Computed values

At the r²SCAN level, Co1 Si1 Ti1 [Pnma] shows a density of 5.80 g/cm³, an energy above competing phases of -39 meV/atom, a cohesive energy of 5.46 eV/atom and a states at Fermi level of 0.45 per eV per atom.

According to r²SCAN, CoF4 (cobalt tetrafluoride) [Cmce] has a density of 3.68 g/cm³, an energy above competing phases of 11 meV/atom and a cohesive energy of 3.45 eV/atom.

At the PBE level, Al1 Cs1 Te2 [I-4m2] shows a density of 4.57 g/cm³, an energy above competing phases of 101 meV/atom and a cohesive energy of 3.00 eV/atom.

At the r2SCAN+U level, F2 Fe3 O8 P2 [C2] shows a density of 3.64 g/cm³ and an energy above competing phases of 65 meV/atom.

At the HSE06 level, Ag2 Sn1 Te3 [Cmc21] shows a density of 5.86 g/cm³ and an energy above competing phases of 20 meV/atom.

At the r2SCAN+rVV10 level, Be3 Cu1 S4 [P-4m2] shows a density of 3.03 g/cm³, an energy above competing phases of 37 meV/atom, a cohesive energy of 4.48 eV/atom and a states at Fermi level of 0.22 per eV per atom.

At the PBE level, Cs2O (cesium oxide) [P-62m] shows a density of 4.79 g/cm³, an energy above competing phases of 120 meV/atom and a cohesive energy of 2.38 eV/atom. In experiments on Cs2O (R-3m), the cohesive energy is 179 kcal/mol, or 2.59 eV per atom (298 K). In experiments on Cs2O (hexagonal, R-3m), the density is 4.65 g/cm³ (298 K).

According to PBE, Be2 H1 N1 [R-3m] has a density of 1.94 g/cm³, an energy above competing phases of 45 meV/atom and a cohesive energy of 4.39 eV/atom.

According to r²SCAN, MgMn2S3 [P63/mcm] has a density of 3.67 g/cm³, an energy above competing phases of 46 meV/atom and a cohesive energy of 4.10 eV/atom.

At the r2SCAN+rVV10 level, Be2 Mn4 Ni4 P1 [P4/nmm] shows a density of 6.80 g/cm³, an energy above competing phases of 65 meV/atom, a cohesive energy of 4.44 eV/atom and a states at Fermi level of 0.38 per eV per atom.

At the r²SCAN level, As1 Bi1 Pd1 Rb2 [Ama2] shows a density of 5.39 g/cm³, an energy above competing phases of 12 meV/atom and a cohesive energy of 2.69 eV/atom.

At the r²SCAN level, Cd1 Na2 Se2 [P3m1] shows a density of 4.18 g/cm³, an energy above competing phases of 32 meV/atom and a cohesive energy of 2.71 eV/atom.

At the r²SCAN level, Cs1 Hf2 La1 O6 [Cmmm] shows a density of 8.43 g/cm³, an energy above competing phases of 18 meV/atom and a cohesive energy of 6.92 eV/atom.

According to PBE, Hg1 S4 Si1 Sr1 [Ama2] has a density of 4.23 g/cm³, an energy above competing phases of -9 meV/atom and a cohesive energy of 3.65 eV/atom.

At the r²SCAN level, Rh1 Sc1 Zn2 [Fm-3m] shows a density of 7.67 g/cm³, an energy above competing phases of 147 meV/atom, a cohesive energy of 3.63 eV/atom and a states at Fermi level of 0.70 per eV per atom.

At the r²SCAN level, HBO2 [R3] shows a density of 2.52 g/cm³, an energy above competing phases of 40 meV/atom and a cohesive energy of 5.49 eV/atom. Experiment gives HBO2 (metaborite, cubic, P-43n) a density of 2.47 g/cm³.